[rev-vdW-DF2] unpassivated (010) face of β-Ga2O3, ordered monolayer of the carboxylic acid C11H5F17O2 (R-COOH → RCOO* + H*, R = 1H,1H,2H,2H-perfluorodecyl, H* on a surface anion), surface density 2.91 molecules per nm², 2 in each cell (remark: this kind of calculation missed its lab check; such changes were mostly too negative): work function shift ΔΦ on coating (vacuum-level step, excluding band bending) = -0.04 eV
[optB88-vdW on rev-vdW-DF2 geometries] bare Al(111), ordered monolayer of the alcohol C18H38O (R-OH → RO* + ½ H2, R = octadecyl), 4.15 molecules per nm², 2 per cell (remark: this kind of calculation missed its lab check; such changes were mostly too negative; noisy by about 0.05 eV; a thicker slab binds a little more weakly): Φ_coated − Φ_uncoated = -0.78 eV
[optB88-vdW on rev-vdW-DF2 geometries] bare θ-TaN(0001), ending in Ta, ordered monolayer of the phosphonic acid C10H6F17O3P (R-PO(OH)2 → RPO3H* + ½ H2, R = 1H,1H,2H,2H-perfluorodecyl), surface density 2.69 molecules per nm², 1 in each cell (remark: this kind of calculation missed its lab check; such changes were mostly too negative; noisy by about 0.05 eV; a packing that reacted further is lower, so the layer may not last): Φ_coated − Φ_uncoated = -1.86 eV
[r2SCAN+rVV10 on rev-vdW-DF2 geometries] (111) face of bare gold, ordered monolayer of the phosphonic acid C11H23O3P (R-PO(OH)2 → RPO3H* + ½ H2, R = undec-10-enyl), surface density 3.92 molecules per nm², 2 in each cell (remark: this kind of calculation missed its lab check; such changes were mostly too negative; without the herringbone reconstruction): Φ_coated − Φ_uncoated = -0.47 eV